According to SevenNet-0 (machine-learned potential), BaIrRhO6 [No. 149] (-0.5% uniaxial strain along [0001]) has a strain energy of 0.072 meV/atom and a uniaxial stress (tension positive) of -0.286 GPa. At the HISS level, Au3Cu [Pm-3m] (+1.2% shear strain between [110] and [001]) shows a strain energy of 0.098 meV/atom and a shear stress τ of 0.330 GPa. At the DFT (PBEsol) level, ZnGa2SiAs4 [No. 121] (+2% biaxial strain in the (100) plane, other dimensions held) shows a strain energy of 8.583 meV/atom and an average in-plane normal stress (+ tensile, − compressive) of 2.994 GPa. According to MS1, KCuCl2 [No. 122] (-1.5% biaxial strain in the (001) plane) has a strain energy of 2.033 meV/atom and an average in-plane normal stress (+ tensile, − compressive) of -0.707 GPa. At the rMS-RPBEl level, Rh4Sn3Pb5 [No. 215] (+2.4% uniaxial strain along [110], other dimensions held) shows a strain energy of 3.899 meV/atom and a uniaxial stress (tension positive) of 2.485 GPa. According to PET-MAD-S 1.6 (machine-learned potential), α-Mg2C3 (+6.75% shear strain between [001] and [010]) has a strain energy of 4.888 meV/atom and a shear stress τ of 1.801 GPa. At the SevenNet-l3i5 (machine-learned potential) level, fluorite-type PtAl2 [Fm-3m] (+1.2% uniaxial strain along [111]) shows a strain energy of 0.365 meV/atom and a uniaxial stress (tension positive) of 0.539 GPa. At the PET-OMat-S+D3(BJ) (machine-learned potential) level, TeSe3O8 [No. 40] (-3% uniaxial strain along [010]) shows a strain energy of 1.287 meV/atom and a uniaxial stress (tension positive) of -0.929 GPa.